Calculated properties

amorphous SiO2 with 4.1 OH per nm², reaction O-H* + Hf(NMe2)4 → O-Hf(NMe2)3* + HNMe2 (Hf(NMe2)4 = tetrakis(dimethylamido)hafnium) at a full inhibitor layer of butylphosphonic acid (bound by BuPO3H2 + OH* → PC4H10O3* + H2O; 3.4 per nm²), 1.45 nm² cell, gas at 10 Pa; transition-state theory on ωB97M-V//r2SCAN+rVV10 (remark: not checked against measurements; from a constrained structure, not a true saddle; one patch of a glass that a learned potential made; the final products' energy is unknown; the slab has a lower form; with estimated vibrations); log10(r_net / s⁻¹) per site at 150 °C, competing reactions neglected -48.8; log10(r_net / s⁻¹) per site at 250 °C, competing reactions neglected -40.5; log10(r_net / s⁻¹) per site at 350 °C, competing reactions neglected -34.8